Simulation summary

Crystal & Space group & Case & Method & Remark & Result \\
\hline
Ga$_3$N$_2$P & Imm2, orthorhombic & (100) surface, film 6.8 angstroms in thickness & r²SCAN+D3(BJ) & - & ionization energy 5.64 eV \\
ScSeS & P$\bar{1}$, triclinic & neutral selenium-site vacancy, calculated in a cell of 36 atoms & r²SCAN & - & calculated largest gap near E$_F$ 1.292 eV; calculated energy gap between occupied and unoccupied states 1.292 eV \\
Pt$_4$Pd$_4$Bi & I4/mmm, tetragonal & (100) surface, film 16.9 angstroms in thickness & BEEF-vdW & - & work function Φ 5.07 eV \\
Fe$_2$Co$_3$ & - & slab model of the (0001) surface, approximately 10 Å thick, {111} in cubic notation, with manganese replacing the outermost iron & LDA & - & work function Φ 5.57 eV \\
4H(b)-tantalum diselenide & - & nickel replacing tantalum (site 2 of 2), sublattice concentration 1/12 & r²SCAN+rVV10 & doubtful: the cells may be in different spin or electronic states, so their differences needn't come from the stated change & DOS near E$_F$ (about ±0.4 eV) 0.454 states/eV per atom; DOS spin polarization near E$_F$ -5.04 %; total spin moment per cell 4.058 Bohr magnetons \\
rubidium iron molybdate & P$\bar{3}$, trigonal & (10$\bar{1}$0) surface, film 14.8 angstroms in thickness & r²SCAN & not the ground state & calculated bandgap 0.98 eV \\
Pd3Au12In & P4/mmm & neutral In-on-Pd antisite (site 1 of 2), 32-atom cell & MS1 & - & DOS near E$_F$ (about ±0.4 eV) 0.353 states/eV per atom \\
MgPdGa & I4mm, tetragonal & - & GGA-PBEsol & - & cell volume per atom 15.8 Å^3/atom \\
chromium(III) selenide & P$\bar{3}$1c, trigonal & - & PBEsol+DMFT & - & maximum long-time d-shell magnetic moment in the paramagnetic phase 3.273 Bohr magnetons; max. instantaneous d moment 3.501 Bohr magnetons \\
Sc$_4$GeS$_2$ & P2$_1$/m, monoclinic & aluminum replacing germanium, sublattice concentration 1/4 & HSE06 & - & substitution energy E$_{sub}$ 1.30 eV \\
Sc$_4$Ni$_4$Ga$_3$Si & P2/m, monoclinic & - & r²SCAN & - & cell volume per atom 14.8 Å^3/atom \\
GaAlS$_3$ & Cmc2$_1$, orthorhombic & atomically thin sheet, 1L & r²SCAN+D3(BJ) & - & electron effective mass m* 0.35 m₀ \\